We ran r2SCAN+SOC on ZnPbTi4N2 [P-6m2] and found that its density of states within about 0.2 eV of the Fermi level is 0.579 states/eV per atom.
When Ge2MoSi4Ta2 [C222] is calculated with LDA, the density of states within about 0.2 eV of the Fermi level is 0.244 states/eV per atom.
When tetragonal IrTi (-1.6% [001] uniaxial strain) is calculated with WC, the density of states within about 0.2 eV of the Fermi level is 0.989 states/eV per atom, the mean Fermi velocity is 4.218 10⁵ m/s and the uniaxial stress, positive in tension is -3.346 GPa.
When NiCu5 [R32] is calculated with r2SCAN, the density of states within about 0.2 eV of the Fermi level is 0.412 states/eV per atom.
When Fe2Ga2Zr [I4/mmm] is calculated with r2SCAN, the density of states within about 0.2 eV of the Fermi level is 0.613 states/eV per atom, the spin polarisation near the Fermi level is 21.94 % and the largest spin moment on one atom is 2.622 μB.
When ordered W0.5Mo0.5Pd2 [P4/mmm] (+1.5% [001]/[110] shear strain) is calculated with r2SCAN, the density of states within about 0.2 eV of the Fermi level is 0.719 states/eV per atom, the energy relative to the unstrained cell is 1.197 meV/atom and the shear stress is 1.689 GPa.
When AlCeNi [P-62m] (keeping the CeNiCd lattice) is calculated with PBEsol (remark: doubtful: the average over energy may be far from the value at the Fermi level itself, and can even change the other way), the density of states within about 0.2 eV of the Fermi level is 2.002 states/eV per atom.
When IrCu3 [C2/m] (on the lattice of IrNi3) is calculated with r2SCAN, the density of states within about 0.2 eV of the Fermi level is 0.607 states/eV per atom and the mean Fermi velocity is 4.289 10⁵ m/s.
We ran LDA on CaIn3 [Pm-3m] (keeping the CaPb3 lattice) (remark: doubtful) and found that its density of states within about 0.2 eV of the Fermi level is 0.608 states/eV per atom and its mean Fermi velocity is 7.695 10⁵ m/s.
When AlGeRh2Y [P4/nmm] is calculated with r2SCAN, the density of states within about 0.2 eV of the Fermi level is 0.528 states/eV per atom.
We ran LDA on Si4Zr5 [R-3m] and found that its density of states within about 0.2 eV of the Fermi level is 0.356 states/eV per atom.
When FeLu2O4 [I4/mmm] is calculated with PBEsol+SOC, the density of states within about 0.2 eV of the Fermi level is 0.288 states/eV per atom, the largest spin moment on one atom is 2.224 μB and the largest orbital moment on one atom, in size is 0.032 μB.
When Hf3Pb2 [P4/mbm] is calculated with r2SCAN+SOC, the density of states within about 0.2 eV of the Fermi level is 0.657 states/eV per atom.
When Ca2PdAu3In2 [P3m1] (+2% biaxial strain in the (0001) plane) is calculated with vdW-DF, the density of states within about 0.2 eV of the Fermi level is 0.464 states/eV per atom.
When AlFeMn2 [Fm-3m] is calculated with r2SCAN+SOC (remark: not the ground state), the density of states within about 0.2 eV of the Fermi level is 0.582 states/eV per atom, the largest spin moment on one atom is 3.013 μB and the largest orbital moment on one atom, in size is 0.023 μB.
We ran PBEsol on BiSbTe3 [R3m] (remark: doubtful: it relaxed to a cell whose proportions differ from the given one's by over 8%) and found that its density of states within about 0.2 eV of the Fermi level is 0.471 states/eV per atom.
We ran r2SCAN+D3(BJ) on Ag3Cd [Cmcm] and found that its density of states within about 0.2 eV of the Fermi level is 0.225 states/eV per atom.
We ran HSE06 on B2 GaRu [Pm-3m] (under biaxial strain of -0.75% in the (001) plane) and found that its density of states within about 0.2 eV of the Fermi level is 0.515 states/eV per atom, its mean Fermi velocity is 8.446 10⁵ m/s, its energy relative to the unstrained cell is 0.700 meV/atom and its mean in-plane stress, positive in tension is -2.059 GPa.
When RuZn [Pm-3m] is calculated with optB88-vdW, the density of states within about 0.2 eV of the Fermi level is 1.602 states/eV per atom, the mean Fermi velocity is 3.610 10⁵ m/s and the largest spin moment on one atom is 0.015 μB.
When AgAl6Cu3 [P3m1] is calculated with r2SCAN, the density of states within about 0.2 eV of the Fermi level is 0.225 states/eV per atom.
We ran MS-PBEl on CsCl-type lanthanum antimonide [Pm-3m] and found that its density of states within about 0.2 eV of the Fermi level is 0.716 states/eV per atom and its mean Fermi velocity is 3.508 10⁵ m/s.
We ran vdW-DF-C09 on IrNTi3 [Pm-3m] and found that its density of states within about 0.2 eV of the Fermi level is 0.760 states/eV per atom.
We ran BLYP on Fe4GaTi3 [P4/mmm] and found that its density of states within about 0.2 eV of the Fermi level is 0.443 states/eV per atom.
When Ga2TeS [P4/mmm] (at 2 GPa) is calculated with r2SCAN, the density of states within about 0.2 eV of the Fermi level is 0.319 states/eV per atom and the mean Fermi velocity is 9.409 10⁵ m/s.
When Al3Ru2 [I4/mmm] (at 5 GPa) is calculated with r2SCAN+SOC, the density of states within about 0.2 eV of the Fermi level is 0.230 states/eV per atom.
We ran WC on VMo3 [Fm-3m] (at 5 GPa) and found that its density of states within about 0.2 eV of the Fermi level is 0.535 states/eV per atom and its mean Fermi velocity is 6.471 10⁵ m/s.
When Ca4CdSn2 [R-3m] (on the lattice of Ca4ZnSn2) is calculated with MS1, the density of states within about 0.2 eV of the Fermi level is 0.174 states/eV per atom.
When InSe (indium monoselenide) [I4/mmm] is calculated with MS0, the density of states within about 0.2 eV of the Fermi level is 0.086 states/eV per atom.
We ran PBEsol on InNi2Ta [P4/mmm] (keeping the AlTaNi2 lattice) and found that its density of states within about 0.2 eV of the Fermi level is 0.727 states/eV per atom, its mean Fermi velocity is 4.654 10⁵ m/s, its shear modulus (Hill average) is 73.60 GPa, its Young's modulus (Hill average) is 204.1 GPa, its elastic constant C11 is 331.7 GPa and its elastic constant C12 is 272.4 GPa.
When ordered Sn0.6Ge0.1Si0.3 [R3m] (under biaxial strain of +3% in the (0001) plane) is calculated with TPSS (remark: doubtful: the k-mesh, or the interpolation on it, may be too coarse), the density of states within about 0.2 eV of the Fermi level is 0.087 states/eV per atom.
We ran LDA on As2CeRu2 [I4/mmm] and found that its density of states within about 0.2 eV of the Fermi level is 1.451 states/eV per atom, its spin polarisation near the Fermi level is 36.41 % and its largest spin moment on one atom is 0.355 μB.
We ran LDA on Ni5S2Sn [I4/mmm] (keeping the Ni5GeS2 lattice) and found that its density of states within about 0.2 eV of the Fermi level is 0.569 states/eV per atom.